Formula  Symmetry  System  Functional  Remark  Result
gas-phase reaction NbF3 → NbF2 + F  -  -  CCSD(T)//PBE0-D3(BJ)  not checked against measurements; a ground state's spin is unsure  bond dissociation energy at 298 K (as an enthalpy) 544.5 kJ/mol
ZnGaInO4  No. 10  pair made of a Si-for-Ga substitution and the Ga vacancy, Ga and Zn ordered in rows, charge -1, spin 1/2, about C1 symmetry, nucleus: Zn with 4 O at 1.97 to 2.00 Å, 2.0 Å from the atom with the most spin  DD-PBE0 on HSE06 geometries  this charge is never the stable one; the isotropic part lacks core polarization  a_iso(⁶⁷Zn) -15.6 MHz; b(⁶⁷Zn) (hyperfine convention A∥ = a + 2b) -1.23 MHz
Si  -  Cd interstitial, charge +1, spin 1/2, about Td symmetry, nucleus: Si with 4 Si at 2.35 Å, 9.73 Å from the atom with the most spin, mean of 12 alike  HSE  this charge is never the stable one; probably depends on the cell's size; the isotropic part lacks core polarization  isotropic part of the ²⁹Si hyperfine tensor -3.63 MHz; axial spin-dipolar term b of the ²⁹Si A-tensor (A∥ = a_iso + 2b) -0.28 MHz
w-GaN:B with B at 25% of cation sites  -  stress-free, one quasi-random Ga36B12N48 cell  r²SCAN  not checked against measurements  a-axis lattice parameter 3.025 Å; lattice parameter c 4.975 Å
pre-reaction complex of the gas-phase reaction Si(CH3)3(OCH3) + Si(OH)(NH2)3 → Si(CH3)3(OSi(NH2)3) + CH3OH  -  singlet; second reactant: a molecular model of a silanol on nitride; surface modeled: silicon nitride  r2SCAN-D4//ωB97X-D3(BJ)  not checked against measurements  H(298 K) − ΣH(free reactants, 298 K) -30.1 kJ/mol
alpha-quartz SiO2  P3221  F on O's site next to F on O's site, charge -1, spin 1/2, about C1 symmetry, nucleus: O with 2 Si at 1.60 to 1.61 Å, 3.31 Å from the atom with the most spin  r2SCAN on HSE06 geometries  this charge is never the stable one  quadrupolar coupling constant χ of oxygen-17 -5.50 MHz; net spin within the atom's Voronoi cell 0.040 electrons
clean (100) surface of germanium with p(2×2) ordering of buckled dimers  -  surface Ge atom (bonded to 3 Ge, and to O of the adsorbate; 0.6 Å below the adsorbate-free surface's top heavy atom) beside intact adsorbed acetylacetone (enol), coverage 0.78 per nm²  r2SCAN on r2SCAN+rVV10 geometries  -  Q_Bader of Ge (ground state) 0.51 e; net Bader charge of the core-ionized germanium atom, core-hole charge included 0.29 e
a 5-atom Ru cluster on monolayer 1T-PtSe2  -  -  r2SCAN+rVV10  this method missed its lab check; reactions weren't searched for, so a lower one may exist  energy of a surface-bond-breaking form relative to the ground-state intact form -3.74 eV